| Crystal | Symmetry | Case | experiment | Theory | Remark | Result |
|---|---|---|---|---|---|---|
| BaCoMnGe2 | Fdd2 | (010) surface, 5.3 Å film | - | DFT (PBE) | - | avg. NN distance rNN 2.571 Å; slab thickness d between the centres of the outermost atoms 3.919 Å; shortest interatomic distance 2.377 Å |
| trigonal NbWC (niobium tungsten carbide) | #156 | - | - | DFT (PBEsol) | - | a-axis length 3.079 Å; lattice constant c 4.756 Å |
| monoclinic CrMnAlSb (chromium manganese aluminum antimonide) | #4 | - | - | DFT (PBE) | - | shortest interatomic distance 2.512 Å |
| B2 CoFe (110) | #221 | 7.9 Å thick film | - | DFT-LDA | doubtful: it includes the strain energy of another functional's geometry | surface energy γ 3.07 J/m2 |
| triclinic Ta₂NbWO₈ (tantalum niobium tungsten oxide) | #2 | - | - | DFT (PBE) | - | average volume per atom 11.8 Å³ per atom |
| anti-Ruddlesden-Popper Ca₄P₂O (100) | - | 6.7 Å thick film | - | MACE-MPA-0 (machine-learned potential) | - | surface energy γ 0.82 J/m2 |
| tetragonal yttrium tetraboride (YB₄) | #127 | (100) facet, 14.2 Å thick film | - | DFT (PBE) | - | surface energy γ 2.49 J/m2 |
| orthorhombic HfZr₃N₄ (hafnium zirconium nitride) | #65 | substitutional Nb on the Hf site, on 1 of 4 sublattice sites | - | DFT (r2SCAN) | - | mean density of states in a window of roughly ±0.4 eV centred on EF 0.317 states/eV per atom |
| triclinic TeSe₅ | #1 | - | - | WC | doubtful: it includes the strain energy of another functional's geometry | ΔEf 0.06 eV/atom |
| orthorhombic Rh₂SiGe (010) | #26 | 19.3 Å thick film | - | DFT (PBEsol) | - | theoretical band gap 0.00 eV |
| tetragonal GeAlAsSe | #123 | - | - | rVV10 | doubtful | avg. Fermi velocity vF 7.667 10⁵ m/s |
| tetragonal LaIrGe₃ (lanthanum iridium germanide) | #107 | substitutional Sb on the Ge site (5-fold site), on 1 of 15 sublattice sites | - | DFT (PBE) | - | mean density of states in a window of roughly ±0.4 eV centred on EF 0.340 states/eV per atom |
| rhombohedral HfGe₂N₄ | #160 | - | - | WC | - | theoretical largest energy gap near the Fermi level 0.920 eV; theoretical gap between the highest occupied and lowest unoccupied levels 0.920 eV |
| rhombohedral InGaPSb | #160 | - | - | DFT (PBE) | - | average volume per atom 28.4 Å³ per atom |
| hexagonal InGaSe₂ (indium gallium selenide) | #186 | - | - | PBE+D3(BJ) | - | elastic stiffness c13 11.09 GPa; elastic stiffness c33 38.23 GPa; elastic stiffness c44 8.98 GPa |
| cobalt monophosphide (CoP) | - | (001)-oriented film, thickness ≈ 11 Å | - | optB88-vdW | - | theoretical band gap 0.00 eV |
| GeSSe | P3m1 | sheet, 2 layers | - | r2SCAN+D3(BJ) | - | cleavage energy 0.33 J/m2 |
| rhombohedral InGaSSe | #160 | - | - | PBE+D3 | - | theoretical smallest valence-to-conduction band gap at the same k-point 0.498 eV |
| marcasite-type iron diselenide (010) | - | 11.6 Å thick film | - | DFT (PBEsol) | doubtful: it includes the strain energy of another functional's geometry | surface energy γ 1.21 J/m2 |
| ScRuP | P-62m | Hf substituting for Sc, 11.1% Hf | - | DFT (PBE) | - | a-axis length 6.545 Å; lattice constant c 3.650 Å; average distance from the dopant site to its 11 nearest neighbors 2.813 Å; change in cell volume per atom 0.029 % |
| cubic SrZrO3 | Pm-3m | - | a = 4.154 Å (cubic perovskite) | DFT (PBE) | - | a-axis length 4.171 Å |
| rhombohedral NbSiC₂ (112̄0) | #160 | 6.4 Å thick film | - | DFT (PBE) | - | VBM depth below vacuum 4.10 eV |
| wurtzite aluminium antimonide | - | - | AlSb (F-43m): formation enthalpy = -50.4 kJ/mol (298 K) | PET-MAD-S 1.6 (machine-learned potential) | - | ΔEf -0.26 eV/atom |
| monoclinic Bi₄S₃Te₃ | #12 | 2D sheet, layer count 1 | - | DFT-LDA | - | EA 5.25 eV |
| tetragonal Li₂Mg intermetallic | #139 | - | - | DFT (r2SCAN) | - | theoretical band gap 0.00 eV |
| orthorhombic Cs₂PbSnBr₃Cl₃ | #65 | - | - | PET-OMAD-S (machine-learned potential) | - | average volume per atom 36.8 Å³ per atom |
| monoclinic NaCaHSiO₄ | #4 | - | - | DFT (PBE) | - | theoretical band gap 4.73 eV |
| Ge2SiC | P3m1 | (11-20) surface, 7.2 Å film | - | PBE+D3(BJ) | - | EA 4.49 eV |
| trigonal molybdenum monophosphide (MoP) | #156 | neutral vacant Mo site, 36-atom host supercell | - | DFT (PBEsol) | - | average outward breathing displacement of the defect's nearest neighbours -0.053 Å; max. displacement of host atoms 0.062 Å |
| tetragonal Al₂CoCu intermetallic | #123 | substitutional Mn on the Al site, with 6.25% manganese | - | DFT (PBEsol) | - | mean density of states in a window of roughly ±0.4 eV centred on EF 0.440 states/eV per atom; spin polarization ratio near the Fermi energy 1.90 %; net magnetic moment of the simulation cell (spin only) 6.316 μ_B; maximum atom-resolved spin moment 3.022 μ_B |
| orthorhombic CoCu₃ intermetallic | #47 | (110) facet, 8.1 Å thick film | - | DFT (PBEsol) | - | net spin moment 0.41 μB/atom |
| tetragonal SnSSe | #109 | - | - | DFT (r2SCAN) | - | a-axis length 7.562 Å; lattice constant c 10.68 Å |